Crystal & Space group & System & Method & Remark & Result \\
\hline
CdSe2Sn & - & 2D slab, +0.75% uniaxial strain along a shortest lattice vector & PBEsol & doubtful & electron affinity 4.1 eV \\
AlAs5Ga7P3 & Cm & - & PBE & - & volume 23 Å³/atom \\
As2Ga4InP3 & R3m & - & GFN1-xTB (tight binding) & - & volume 23 Å³/atom \\
κ-Co3AlC & Pm-3m & - & PBE & - & formation energy -0.3 eV/atom \\